{"formula": "ZrSSe", "sg": "C2/m", "xc": "GLLB-SC", "computed smallest direct gap [eV]": 1.225}
{"formula": "TiWPtCu", "sg": "P4mm", "xc": "DFT (LDA)", "density of states within about 0.2 eV of the Fermi level [states/eV per atom]": 1.091, "mean Fermi velocity [10⁵ m/s]": 2.014}